monoclinic WMoS4 [Pc] / HSE06+D3 / cell length a: 6.525 Å / lattice constant b: 6.284 Å / c: 5.442 Å / crystal density: 6.324 g/cm3 / nearest-neighbor distance averaged over all atoms: 2.384 Å / conventional unit-cell parameter β: 106.2 deg